Calculated properties

Ba2FeTaO6 (P4/mmm, #123), ε_biax = +1.6% in the (001) plane, all other strains zero | r²SCAN+rVV10 (remark: not the ground state) | D(E) averaged from about 0.2 eV below to about 0.2 eV above EF 0.138 states/eV per atom | spin polarization around the Fermi energy -69.14 % | maximum local spin moment 4.067 Bohr magnetons
MgCoAu2B (P4/mmm, #123) | BEEF-vdW | D(E) averaged from about 0.2 eV below to about 0.2 eV above EF 0.549 states/eV per atom | spin polarization around the Fermi energy -33.10 % | maximum local spin moment 1.092 Bohr magnetons
Fe4PtNi (Cmmm) | DFT (r2SCAN) | D(E) averaged from about 0.2 eV below to about 0.2 eV above EF 0.752 states/eV per atom | spin polarization around the Fermi energy -62.50 % | maximum local spin moment 2.914 Bohr magnetons
IrCu3Al3 (R3m, #160) | DFT (LDA) | D(E) averaged from about 0.2 eV below to about 0.2 eV above EF 0.372 states/eV per atom
SnB2MoO6 (R-3, #148) | DFT (PBEsol) | D(E) averaged from about 0.2 eV below to about 0.2 eV above EF 0.427 states/eV per atom | spin polarization around the Fermi energy 100 % | maximum local spin moment 1.092 Bohr magnetons
CaCuO2 (Cmmm, #65), (010) in-plane biaxial strain of +3% | DFT (PBEsol) | D(E) averaged from about 0.2 eV below to about 0.2 eV above EF 0.270 states/eV per atom | strain energy Es 16.75 meV per atom | direction-averaged in-plane stress σip (positive for tension) 7.373 GPa
RbAuF4 (P4/mmm, #123) | DFT (PBEsol) | D(E) averaged from about 0.2 eV below to about 0.2 eV above EF 0.155 states/eV per atom
TaTiCo3Cu (R3m, #160), +2.4% strain along the [0001] axis, no transverse cell relaxation | DFT (PBEsol) | D(E) averaged from about 0.2 eV below to about 0.2 eV above EF 1.362 states/eV per atom | strain energy Es 8.741 meV per atom | σ (uniaxial, tension positive) 8.900 GPa
MnB4 (Pnnm) | r²SCAN+rVV10 | D(E) averaged from about 0.2 eV below to about 0.2 eV above EF 0.112 states/eV per atom | spin polarization around the Fermi energy -21.01 % | maximum local spin moment 0.705 Bohr magnetons
V7Co (Pm-3, #200) | mBEEF | D(E) averaged from about 0.2 eV below to about 0.2 eV above EF 1.146 states/eV per atom
Co2Pt2PdNi (P4mm), +1.5% biaxial strain in the (001) plane, other dimensions held | DFT (PBEsol) | D(E) averaged from about 0.2 eV below to about 0.2 eV above EF 1.162 states/eV per atom | spin polarization around the Fermi energy -63.76 % | maximum local spin moment 1.933 Bohr magnetons | direction-averaged in-plane stress σip (positive for tension) 7.495 GPa
GeCPb6 (Cmm2) | LAK (remark: doubtful) | D(E) averaged from about 0.2 eV below to about 0.2 eV above EF 0.293 states/eV per atom
Ca2Ir2Al (Immm, #71) | DFT (LDA) | D(E) averaged from about 0.2 eV below to about 0.2 eV above EF 0.429 states/eV per atom
ScAg5 (C2/m, #12), (010) in-plane biaxial strain of -1% | DFT (r2SCAN) | D(E) averaged from about 0.2 eV below to about 0.2 eV above EF 0.453 states/eV per atom | strain energy Es 0.497 meV per atom | direction-averaged in-plane stress σip (positive for tension) -0.471 GPa
Cu8Ge (I4/mmm, #139) | MS1 | D(E) averaged from about 0.2 eV below to about 0.2 eV above EF 0.286 states/eV per atom
Fe7Al (Fm-3m, #225) | DFT (r2SCAN) | D(E) averaged from about 0.2 eV below to about 0.2 eV above EF 0.608 states/eV per atom | spin polarization around the Fermi energy -62.86 % | maximum local spin moment 2.940 Bohr magnetons